Calculated properties

We ran r2SCAN+D3(BJ) on Hg3As2Cl2 (space group P-1) and found that its cell parameter a is 4.366 Å, its cell parameter along the b axis is 5.973 Å and its lattice parameter c is 8.339 Å.
When the (110) surface plane of GaMn2Mo (space group Fm-3m) (thickness t = 6.2 Å) is calculated with DFT (r2SCAN) (remark: doubtful), the workfunction is 4.5 eV.
When the neutral H interstitial in CoLa2NNi (space group P4/mmm) (calculated in a cell of 30 atoms) is calculated with DFT (PBEsol) (remark: doubtful: the cells may differ in a second way, such as a distortion that only some of them made, so their differences needn't come from the stated change), the density of electronic states g(E) within roughly 0.4 eV on either side of the Fermi level is 0.657 states/eV per atom.
When the (100) surface plane of Al5P4Sb (space group I-4) (thickness t = 17.7 Å) is calculated with hybrid DFT (HSE06), the mean distance to the closest neighbouring atom is 2.378 Å, the vertical distance between the film's topmost and bottommost nuclei is 16.82 Å and the smallest interatomic separation is 2.292 Å.
When the (100) surface plane of La2Se5Sn (space group Pbam) (thickness t = 8.1 Å) is calculated with hybrid DFT (HSE06), the calculated band-gap energy is 1.1 eV. Experiment gives bulk La2Se5Sn (phase not stated) an optical gap of 1.65 eV.
When a Ca-for-Mg substitution in CuLaMgZn (space group F-43m) (1 of 8 replaced) is calculated with N12 (remark: doubtful: it includes the strain energy of another functional's geometry), the ΔE_sub is 0.5 eV.
When Ge substituting for Ta in Ba3SrTa2O9 (space group P-3m1) (1 in 4) is calculated with TASK, the net μ_spin per cell is 1.013 μ_B and the largest on-site spin moment is 0.242 μ_B.
We ran hybrid DFT (HSE06) on the neutral vanadium vacancy in NiO6V2 (space group C2/c) (calculated in a cell of 36 atoms) and found that its average outward displacement of the defect's nearest neighbors is 0.296 Å and its maximum host-atom displacement is 0.393 Å.
We ran r2SCAN+D3(BJ) on La4H3FCl8 (space group Imm2) and found that its E_mix (ref. LaHCl2 and LaFCl2, both P63/mmc) is 2.892 meV atom⁻¹.
We ran DFT (LDA) on the (100) surface plane of Co4Ge4ScSn2 (space group I-42m) (thickness t = 9.7 Å) (remark: doubtful: it includes the strain energy of another functional's geometry) and found that its surface formation energy is 1.7 J m-2.
We ran hybrid DFT (HSE06) on the (110) surface of half-Heusler TiIrAs (space group F-43m) (6.2 Å film) (remark: doubtful: it includes the strain energy of another functional's geometry) and found that its surface formation energy is 2.0 J m-2.
We ran PBEsol+DMFT on a Cl-for-O substitution (next to 1 Nb) in Mg3Nb2O8 (space group C2/m) (1 of 16 replaced) and found that its largest screened d-shell local moment in the paramagnetic phase is 0.719 μ_B and its largest instantaneous d-shell moment m_inst is 1.504 μ_B.
We ran optB88-vdW on Sr substituting for Ba (6-fold site) in Ba3Mg2As4 (space group C2/m) (1 in 12) (remark: doubtful: it includes the strain energy of another functional's geometry) and found that its ΔE_sub is 0.0 eV.
We ran DFT (r2SCAN) on a neutral Ga-on-Co antisite in AgCo2GaF8 (space group Cmmm) (24-atom cell) (remark: not the ground state) and found that its net μ_spin per cell is 8.074 μ_B and its largest on-site spin moment is 2.624 μ_B.
When the neutral Al vacancy (next to 6 Al, 2 Nb and 4 Ti) in Al10Nb3Ti3 (space group Cmmm) (calculated in a cell of 32 atoms) is calculated with hybrid DFT (HSE06), the density of electronic states g(E) within roughly 0.4 eV on either side of the Fermi level is 0.416 states/eV per atom.
We ran DFT (r2SCAN) on FrTe2V (space group C2/c) and found that its smallest interatomic separation is 2.611 Å.